Computed values

Task: estimate the HSE06 result for a Ni dopant on a Cu site (Ni_Cu) in SrYCuSeTe2 (space group Cmcm, orthorhombic) (1 out of 6).
Answer: calculated max. energy gap near EF 1.257 eV, calculated occupied-unoccupied gap 1.257 eV, total spin moment ms of the cell 1 Bohr magnetons and highest spin moment of any atom 0.971 Bohr magnetons

Q: What does rVV10 give for Pt2S3Se (space group Cm, monoclinic)?
A: The volume is 19.8 A^3/atom.

Task: estimate the LDA result for ScTiPd2 (space group P4/mmm).
Answer: calculated band-gap energy 0.00 eV

Q: What does SevenNet-l3i5+D3(BJ) (machine-learned potential) give for Ag3AuIn4O8 (space group R-3m, rhombohedral)?
A: The elastic modulus C44 is 12.17 GPa, the Γ-point frequency of the computational cell's topmost phonon branch is 586.6 cm⁻¹, the excess enthalpy over a mechanical mixture of R-3m AgInO2 and R-3m AuInO2 is -8.365 meV/atom, the Poisson's ratio (Hill) is 0.388, the longitudinal sound velocity vl (polycrystalline) is 4.562 km s⁻¹ and the transverse acoustic velocity vT in polycrystalline form is 1.954 km s⁻¹.

Task: estimate the HSE06 result for CaLaCuTe3 (space group P21/m, monoclinic).
Answer: ΔEf -1.40 eV/atom

Q: What does PBEsol give for a Cd dopant on a B site (Cd_B) in MnB2GeO6 (space group R-3, rhombohedral) (1 out of 8)?
A: The total spin moment ms of the cell is 19 Bohr magnetons and the highest spin moment of any atom is 4.334 Bohr magnetons.

Task: estimate the PET-MAD-S 1.6 (machine-learned potential) result for AgHg2InSe4 (space group I-42m, tetragonal).
Answer: elastic modulus C44 15.44 GPa, Γ-point frequency of the computational cell's topmost phonon branch 196.6 cm⁻¹, Poisson's ratio (Hill) 0.396, longitudinal sound velocity vl (polycrystalline) 3.011 km s⁻¹, transverse acoustic velocity vT in polycrystalline form 1.251 km s⁻¹ and elastic Debye temperature θD 137.4 K

Task: estimate the PBEsol result for the (100) surface plane of Hf3NbCN2 (space group I4mm, tetragonal) (film 4.5 angstroms in thickness) (remark: doubtful).
Answer: density of electronic states g(E) within roughly 0.2 eV on either side of the Fermi level 0.497 states/eV per atom

Task: estimate the RPA@PBEsol result for Fe7Co (space group Fm-3m, cubic) (remark: doubtful: it includes the strain energy of another functional's geometry).
Answer: ΔEf 0.27 eV/atom

Q: What does TM give for neutral Sb on the In site (Sb_In) (site 3 of 5) in In5Ga2As2Sb5 (space group R3m, rhombohedral) (periodic cell with 42 atoms)?
A: The density of electronic states g(E) within roughly 0.4 eV on either side of the Fermi level is 0.111 states/eV per atom.

Q: What does r2SCAN give for a Sn dopant on an Al site (Sn_Al) (next to 3 N) in Ga3Al3N4As2 (space group P3m1, trigonal) (1 out of 9)?
A: The unit cell dimension a is 3.431 Å, the length of lattice vector c is 17.34 Å, the avg. dopant–NN distance (3 neighbors) is 2.505 Å and the volumetric strain based on volume per atom is 3.344 %.

Task: estimate the LDA result for WC-type NbN.
Answer: density of electronic states g(E) within roughly 0.4 eV on either side of the Fermi level 0.158 states/eV per atom